Computed values

According to PET-OMat-S (machine-learned potential), the (11-20) PbSnSe2 surface (space group R-3m, No. 166) (8.5 Å slab) has a surface energy of 0.20 J/m².
According to HSE06, the (11-20) PtPd5 surface (space group P-6m2, No. 187) (5.4 Å slab) (remark: doubtful: it includes the strain energy of another functional's geometry) has a surface energy of 1.65 J/m².
At the PET-OMat-S (machine-learned potential) level, the (110) surface of IrCoGa2 (space group P4/mmm) (4.2 Å film) shows a surface energy of 1.37 J/m².
At the PBEsol+D3(BJ) level, the (110) MgZnS2 surface (space group I-42d, No. 122) (9.8 Å slab) (remark: doubtful: it includes the strain energy of another functional's geometry) shows a surface energy of 0.81 J/m².
At the WC level, the (100) surface of SrPt2GaAl (space group I-4m2) (8.4 Å film) (remark: doubtful: it includes the strain energy of another functional's geometry) shows a surface energy of 1.26 J/m².
According to PET-MAD-S 1.6 (machine-learned potential), the (100) LaPdGeN surface (space group P4/nmm, No. 129) (7.9 Å slab) has a surface energy of 1.07 J/m².
At the PET-MAD-S 1.6 (machine-learned potential) level, the (11-20) surface of HfTa2Nb2 (space group R-3m) (11.7 Å film) shows a surface energy of 2.23 J/m².
At the PET-OMat-S (machine-learned potential) level, the (001) surface of CaPdAs2 (space group Cmcm) (4.6 Å film) shows a surface energy of 0.44 J/m².
According to HSEsol+SOC, the (010) Sr2AuCu surface (space group P21/m, No. 11) (6.7 Å slab) (remark: doubtful: it includes the strain energy of another functional's geometry) has a surface energy of 0.66 J/m².
According to HSE06, the (010) Sr2Ag2ZrS5 surface (space group C2/m, No. 12) (5.8 Å slab) has a surface energy of 0.77 J/m².
At the LDA level, the (100) surface of YNiGe2 (space group Cmcm) (6.1 Å film) (remark: doubtful: it includes the strain energy of another functional's geometry) shows a surface energy of 1.63 J/m².
According to PET-OMat-S (machine-learned potential), the (110) TaZn8 surface (space group I4/mmm, No. 139) (11.6 Å slab) has a surface energy of 0.93 J/m².
At the HSE03 level, the (0001) surface of AmCl3 (space group P63/m) (4.1 Å film) (remark: doubtful: it includes the strain energy of another functional's geometry) shows a surface energy of -0.06 J/m².
At the SevenNet-0 (machine-learned potential) level, the (100) surface of NiAuSn3 (space group P21/c) (13.1 Å film) shows a surface energy of 0.22 J/m².
At the MACE-MPA-0 (machine-learned potential) level, the (001) surface of BaNiGe (space group Cmce) (3.9 Å film) shows a surface energy of 0.84 J/m².
At the LDA level, the (101) BaCaAsF surface (space group P4/nmm, No. 129) (8.4 Å slab) (remark: doubtful: it includes the strain energy of another functional's geometry) shows a surface energy of 0.56 J/m².
According to rSCAN, the (100) marcasite FeS2 surface (8.8 Å slab) (remark: doubtful: it includes the strain energy of another functional's geometry) has a surface energy of 2.05 J/m².
According to PBEsol, the (110) surface of ZrPd2In (space group Fm-3m) (4.6 Å film) has a surface energy of 1.48 J/m².
According to BEEF-vdW, the (110) Sr3Cu2Sn4 surface (space group C2/m, No. 12) (8.5 Å slab) (remark: doubtful: it includes the strain energy of another functional's geometry) has a surface energy of 0.66 J/m².
At the PBEsol level, the (001) HfGe surface (space group Fm-3m, No. 225) (10.7 Å slab) shows a surface energy of 1.04 J/m².
At the HISS level, the (100) surface of LaVO4 (space group P4/nbm) (8.6 Å film) (remark: doubtful: it includes the strain energy of another functional's geometry) shows a surface energy of 0.48 J/m².
According to AM05, the (001) monoclinic wolframite-type CuWO4 surface (7.5 Å slab) (remark: not the ground state; doubtful: it includes the strain energy of another functional's geometry) has a surface energy of 0.85 J/m².
According to HSE06, the (110) surface of HfFeRhAl (space group F-43m) (6.5 Å film) (remark: doubtful: it includes the strain energy of another functional's geometry) has a surface energy of 1.90 J/m².
At the LDA level, the (010) Cd3HgS3Se surface (space group Cm, No. 8) (8.4 Å slab) (remark: doubtful: it includes the strain energy of another functional's geometry) shows a surface energy of 0.45 J/m².
At the EAM (force field) level, the (11-20) surface of CoCu6Al (space group R-3m) (8.0 Å film) shows a surface energy of 1.52 J/m².
According to PET-OMat-S (machine-learned potential), the (010) Ru5Rh surface (space group Cm, No. 8) (6.7 Å slab) has a surface energy of 3.13 J/m².
According to HSE06, the (11-20) surface of Y4PdCu2Zn (space group R-3m) (7.3 Å film) (remark: doubtful: it includes the strain energy of another functional's geometry) has a surface energy of 1.16 J/m².
At the rVV10 level, the (100) CaNiAsN surface (space group P4/nmm, No. 129) (3.7 Å slab) (remark: doubtful: it includes the strain energy of another functional's geometry) shows a surface energy of 1.06 J/m².
According to PET-OMat-S (machine-learned potential), the (010) AgMnO2 surface (space group C2/m, No. 12) (8.6 Å slab) (remark: not the ground state) has a surface energy of 0.97 J/m².
According to PBEsol, the (11-20) MgHgI2 surface (space group R-3m, No. 166) (6.1 Å slab) has a surface energy of 0.15 J/m².
At the PBEsol level, the (100) BiPO4 surface (space group Cmcm, No. 63) (10.5 Å slab) shows a surface energy of 0.44 J/m².
At the PBEsol level, the (110) Y3ScAg2 surface (space group P4/mmm, No. 123) (5.0 Å slab) shows a surface energy of 1.04 J/m².